DFT results

MACE-MPA-0 (machine-learned potential) run on trigonal Ga₃Sc₂AlP₅N in P31m, No. 157 (remark: doubtful: the cell and its end members may not have kept one structure) finished: energy of mixing ΔE_mix (reference states: Ga₃Sc₂AlN₆ and Ga₃Sc₂AlP₆, both in space group P31m) = 137.9 meV/atom
r²SCAN+rVV10 run on trigonal Ga₃Sc₂AlPN₅ in P3, No. 143 (remark: doubtful: it includes the strain energy of another functional's geometry) finished: energy of mixing ΔE_mix (reference states: Ga₃Sc₂AlN₆ and Ga₃Sc₂AlP₆, both in space group P31m) = -31.49 meV/atom